First-principles data

DFT (r2SCAN) gives Cu$_2$ZnSi (R$\bar{3}$m) an EFG tensor eigenvalue V$_{zz}$ for Cu of 0.11 ×10²¹ V/m², a copper electric field gradient (EFG) asymmetry parameter of 0.00, a size of the Cu NMR quadrupolar coupling C$_Q$ of 0.606 MHz, a highest-frequency Cu NQR line of 0.303 MHz, an EFG tensor eigenvalue V$_{zz}$ for Zn of -2.60 ×10²¹ V/m² and a zinc electric field gradient (EFG) asymmetry parameter of 0.00.

DFT (r2SCAN) predicts that Zr$_4$AlSi (I422) has a d$_{NN}$(Al–Si) of 2.69 Å and a d$_{NN}$(Zr–Al) of 2.87 Å.

DFT (r2SCAN) gives YMnRuSi$_2$ (I$\bar{4}$m2) a perceptual lightness L* of 76, an a* value of 3, a CIELAB b* of 6 and a C* of 6.

DFT (r2SCAN) predicts that CsCN$_5$ (P2$_1$/c) has a first-neighbor distance r(N–N) of 1.26 Å, a d$_{NN}$(C–N) of 1.34 Å and a d$_{NN}$(Cs–N) of 3.24 Å.

DFT (r2SCAN) predicts that CaZnF4 (I41/a) has a B/G of 4.23, a longitudinal elastic wave velocity (v$_l$) of 5.08 km s⁻¹, a transverse elastic wave velocity v$_t$ of 2.15 km s⁻¹, an average sound velocity of 2.43 km s⁻¹, a Debye temp. of 311 K and an amorphous limit of the lattice thermal conductivity of 0.96 W/m-K.

DFT (r2SCAN) predicts that SrRh$_4$P$_2$ (P4$_2$/mnm) has a real part of the dielectric function at 633 nm of -6.3 and an ε$_2$ at 633 nm of 30.

r2SCAN+U shifted to the HSE06 gap predicts that inverse weberite MnGaF$_5$·2H$_2$O has a refractive index for 589 nm light polarised parallel to the a-axis of 1.47, a n (E ∥ b, λ = 589 nm) of 1.44 and a refractive index n$_c$ at 589 nm of 1.45.

DFT (r2SCAN) predicts that CaMg$_2$Pd$_2$As$_2$ (R$\bar{3}$m) has a plasma frequency of 3.50 eV, an RMS Fermi velocity of 6.55 ×10⁵ m/s, a product of resistivity and mean free path of 27.0 ×10⁻¹⁶ Ω m², a ħω_p,min of 3.44 eV, a maximum Drude plasma frequency of 3.53 eV and a ρλ product along the best axis of 25.7 ×10⁻¹⁶ Ω m².

DFT (r2SCAN) gives LaAg$_{10}$Zn$_2$ (Fmmm) a B$_0$ of 93 GPa.

r2SCAN+rVV10 predicts that Ga$_2$AlTe$_3$ (C2/m) has a b-axis electron effective mass of 0.35 m_e, a m$_e$* (8° from c*) of 0.39 m_e and an electron m* at 8° relative to the a axis of 0.83 m_e.

hybrid DFT (HSE06) predicts that Tl$_2$GaBr$_3$ (Immm) has a calculated band gap of 2.36 eV.

DFT (r2SCAN) predicts that Pt$_2$Ga (Pmma) has a perceptual lightness L* of 83, an a* value of 1, a CIELAB b* of 4 and a C* of 4.